{"compound": "orthorhombic CaCuSn", "space_group": "No. 44", "system": "r2SCAN structure, axes a < c < b", "method": "HSE06 + Boltzmann transport with a constant mean free path", "remark": "the same calculation in r2SCAN missed its lab check; so anisotropic that a polycrystal's value can lie far from the mean", "ordinary weak-field Hall coefficient at 295 K (negative if electron-like) (field along a) [×10⁻¹⁰ m³/C]": 3.80, "ordinary weak-field Hall coefficient at 295 K (negative if electron-like) (field along b) [×10⁻¹⁰ m³/C]": 5.42, "ordinary weak-field Hall coefficient at 295 K (negative if electron-like) (field along c) [×10⁻¹⁰ m³/C]": 2.59, "ordinary weak-field Hall coefficient at 295 K (negative if electron-like) (averaged over directions) [×10⁻¹⁰ m³/C]": 3.94}